Sn substituting for Ta in Li2TaNbO6 (R3) (1 in 4) was studied in r2SCAN, where its lattice parameter a equals 5.139 Å, its c-axis lattice parameter equals 13.91 Å, its avg. dopant–NN distance (6 neighbors) equals 2.053 Å and its volume change per atom equals 0.606 %.

triclinic Zn6SeTe5 (No. 1) was studied in r2SCAN, where its lattice parameter a equals 6.034 Å, its lattice parameter b equals 7.393 Å, its c-axis lattice parameter equals 8.542 Å, its density ρ equals 5.580 g cm⁻³, its average distance from each atom to its closest neighbor equals 2.570 Å and its average nearest-neighbor distance around Se (CN = 4) equals 2.491 Å.

tetragonal YPaO4 (No. 141) was studied in r2SCAN, where its lattice parameter a equals 5.367 Å, its c-axis lattice parameter equals 10.71 Å, its density ρ equals 8.263 g cm⁻³, its average distance from each atom to its closest neighbor equals 2.302 Å and its shortest nearest-neighbor distance equals 2.291 Å.

Al on the Ge site (site 5 of 7) in trigonal ordered Ge0.875Si0.125 (No. 156) (1 in 28) was studied in PBE, where its lattice parameter a equals 4.038 Å, its c-axis lattice parameter equals 13.29 Å, its avg. dopant–NN distance (4 neighbors) equals 2.476 Å and its volume change per atom equals -0.004 %.

tetragonal GeSi2N4 (No. 122) was studied in PBEsol, where its lattice parameter a equals 6.566 Å, its c-axis lattice parameter equals 6.655 Å, its density ρ equals 4.279 g cm⁻³, its average distance from each atom to its closest neighbor equals 1.764 Å and its average nearest-neighbor distance around Ge (CN = 4) equals 1.860 Å.

Within PBE, P on the N site in a sheet of Y2BNBr2 (1 in 4) is found to have a lattice parameter a of 3.877 Å, a lattice parameter b of 6.925 Å, a thickness between the outermost atoms of 7.089 Å and an average nearest-neighbor distance at the doped site of 1.879 Å.

Within PBEsol, CdZn3O4 (P3m1) is found to have a lattice parameter a of 3.291 Å and a c-axis lattice parameter of 10.88 Å.

Within PBE, S on the N site (next to 6 Mo) in hexagonal TiMo3N4 (No. 187) (under +1.5% of biaxial strain in the (0001) plane, 1 in 16) is found to have a lattice parameter a of 2.899 Å, a c-axis lattice parameter of 11.40 Å, an avg. dopant–NN distance (6 neighbors) of 2.338 Å and a volume change per atom of 1.358 %.